At the HSE06 level, a Si dangling bond (backed by three Si, a centre of the Pb family) near the interface of nitrided SiO2 on Si(001) (1.0 Å into the Si from interface 1) (remark: one site in one model; this method failed its lab check) shows an E(0/-1) − E_V, with E_V of Si of 1.05 eV, a depth of the (0/-1) transition level below the Si conduction band edge of 0.08 eV, an E_t − E_v (0/-1), a-SiO2 of 4.86 eV and an E_CBM(a-SiO2) − ε(0/-1) of 2.61 eV.